crystal & system & method & remark & energy relative to 0.5 perovskite CaTiO3 + 0.5 perovskite CaHfO3 [meV per formula unit] \\
\hline
perovskite-type CaTiO$_{3}$/CaHfO$_{3}$ superlattice with (111) interfaces & alternating layers 2 and 2 cation planes thick, mechanically free & HSE06 on r2SCAN+rVV10 geometries & not checked against measurements & 70.7 \\